Computed values

LDA against the same structure relaxed again gives cubic Ga7 Ni3 in Im-3m (compare: structure) an E − E_ref (LDA, ref: lower-energy structure in the trial report) of -5 meV/atom.